Simulation summary

Within HSE06 hybrid DFT, B on P's site in Ga3AlP4 (space group P-43m) (an ordered alloy) is found to have a double acceptor level (-1/-2) above E_v of 0.79 eV and a double acceptor level (-1/-2) below E_c of 1.49 eV.

Bi on the Ge site in tetragonal GeO₂ was studied in G0W0 from r2SCAN + r2SCAN relaxation energies (remark: spin-orbit coupling matters here, and is left out; the host's gap may be too narrow; not converged with the cell's size; not checked against measurements), where its donor level (+1/0) above E_v equals 3.03 eV and its acceptor level (0/-1) above E_v equals 3.28 eV.

Within HSE06 on r2SCAN geometries, a single interstitial Mn atom in a-Si₃N₄ (cell average, taking the minimum-energy configuration from each cell) (remark: not checked against measurements; a learned potential made the glass; the guest binds to a flaw of the glass in some cells; this method may prefer other sites) is found to have a transition level (+2/0) above E_v of 2.07 eV.

one excess Au atom in hydrogenated a-SiN at 20 at.% H (cell average, taking the minimum-energy configuration from each cell) was studied in r2SCAN+rVV10 on r2SCAN geometries (remark: not checked against measurements; the glass is a bond-switching model; the guest binds to a flaw of the glass in some cells), where its transition level (+1/-1) above E_v equals 2.02 eV.

Within DD-RSH-CAM, an interstitial C atom in Al₃InAs₄ (space group P4̄3m) (atomically ordered alloy) (remark: a lower state may be missing; this method missed its lab check) is found to have a donor level (+1/0) above E_v of 0.96 eV, a donor level (+1/0) below E_c of 1.30 eV, an acceptor level (0/-1) above E_v of 1.45 eV and an acceptor level (0/-1) below E_c of 0.80 eV.

Within G0W0 from r2SCAN + r2SCAN+rVV10 relaxation energies, an interstitial Al atom in Ge₄SeS₃ (space group P1̄) (atomically ordered alloy) (remark: a lower state may be missing; a charge may not be stable; not converged with the cell's size; not checked against measurements) is found to have a double donor level (+2/+1) above E_v of 0.48 eV.

Mg on Si's site next to a vacancy of O in alpha-quartz SiO2 (space group P3221) (net spin 0 μB at charge 0 and 1 μB at charge -1, in a metastable form at charge -1) was studied in r2SCAN meta-GGA (remark: this method missed its lab check), where its acceptor level (0/-1) above E_v equals 4.55 eV and its acceptor level (0/-1) below E_c equals 2.06 eV.

Within r2SCAN meta-GGA, a defect pair of a missing O atom and Si on the Hf site in monoclinic HfO₂ (on O bonded to 3 Hf at 2.08 Å on average, magnetization 0 μB per cell at charge 0 and 1 μB per cell at charge -1) (remark: this method missed its lab check) is found to have an acceptor level (0/-1) above E_v of 3.68 eV and an acceptor level (0/-1) below E_c of 0.91 eV.

interstitial O in amorphous In-Ga-Zn oxide (In:Ga:Zn = 3:2:1) (at a site where it rests at charge 0 as a peroxide ion, with O bonded to Ga at 1.89 Å, Ga at 2.06 Å, and O bonded to Ga at 2.08 Å, In at 2.15 Å, In at 2.34 Å) was studied in HSE06 hybrid DFT (remark: a learned potential made the glass; not checked against measurements, and a related check on crystals missed; one site in one model), where its transition level (0/-2) above E_v equals 1.63 eV.

Within r2SCAN with HSE06 band edges, Sn on the Mg site in Zn₃MgSe₄ (space group P4̄3m) (atomically ordered alloy) (remark: the host's gap may be too narrow) is found to have a double donor level (+2/+1) above E_v of 1.32 eV, a double donor level (+2/+1) below E_c of 1.32 eV, a donor level (+1/0) above E_v of 1.74 eV and a donor level (+1/0) below E_c of 0.90 eV.

Within dielectric-dependent range-separated hybrid r2SCAN, vanadium on Mo's site beside O on Te's site in free-standing monolayer 2H-MoTe2 (remark: such values missed their lab check) is found to have an acceptor level (0/-1) above E_v of 0.89 eV, an acceptor level (0/-1) below E_c of 1.02 eV and a vacuum-aligned ε(0/-1) of -4.51 eV.

Within DD-r2SCAN, Pb on the Zn site in zincblende ZnS (space group F4̄3m) (net magnetization 0 μB (q = +2), 1 μB (q = +1)) is found to have a double donor level (+2/+1) above E_v of 0.82 eV and a double donor level (+2/+1) below E_c of 3.11 eV.